DFT results

Calculations on the reaction O-H* + Ni(EtCp)2 → O-Ni(EtCp)* + EtCpH (first ligand exchange) on alpha-cristobalite SiO₂ (101) surface, single silanol coverage 4.9 /nm² (1.63 nm² supercell) with transition-state theory on HSE06-D3(BJ)//r2SCAN+rVV10 (remark: r2SCAN+rVV10 missed its lab check on barriers; a higher saddle may lie on the way; the products lie above the transition state) yield a log10 of the surface reaction rate constant in s⁻¹, starting from the adsorbed state, at 100 °C of 1.0, a log10 of the surface reaction rate constant in s⁻¹, starting from the adsorbed state, at 200 °C of 3.4, a log10 of the surface reaction rate constant in s⁻¹, starting from the adsorbed state, at 300 °C of 4.9 and a log10 of the surface reaction rate constant in s⁻¹, starting from the adsorbed state, at 400 °C of 6.0.